First-principles data

| crystal | space group | theory | result |
|---|---|---|---|
| rhombohedral LaMg2Au2Ge2 | R-3m, #166 | DFT (r2SCAN) | average La Bader charge 1.53 e; average Mg Bader charge 1.58 e; average Au Bader charge -1.55 e; average Ge Bader charge -0.79 e |
| monoclinic TlIn5I6 | C2/m, #12 | r2SCAN+rVV10 | average Tl Bader charge 0.58 e; average In Bader charge 0.63 e; average I Bader charge -0.62 e |
| hexagonal SrAl12O19 | P63mc, #186 | DFT (r2SCAN) | average Sr Bader charge 1.64 e; average Al Bader charge 2.58 e; average O Bader charge -1.72 e |
| monoclinic MgV4O10 | Pm, #6 | r2SCAN+U | average Mg Bader charge 1.77 e; average V Bader charge 2.28 e; average O Bader charge -1.09 e |
| hexagonal ScTiSi | P-62m, #189 | DFT (r2SCAN) | average Sc Bader charge 1.45 e; average Ti Bader charge 0.90 e; average Si Bader charge -2.35 e |
| triclinic C14H11CrNO2 | P-1, #2 | r2SCAN+rVV10 | average N Bader charge -1.31 e; average H Bader charge 0.08 e; average Cr Bader charge 1.21 e; average C Bader charge 0.12 e; average O Bader charge -1.25 e |
| tetragonal CdBeS2 | I-42d, #122 | DFT (r2SCAN) | average Cd Bader charge 0.93 e; average Be Bader charge 1.68 e; average S Bader charge -1.30 e |
| SrEu(CN2)Br2 | Cm | DFT (r2SCAN) | average Sr Bader charge 1.61 e; average Eu Bader charge 1.58 e; average C Bader charge 1.71 e; average N Bader charge -1.66 e; average Br Bader charge -0.79 e |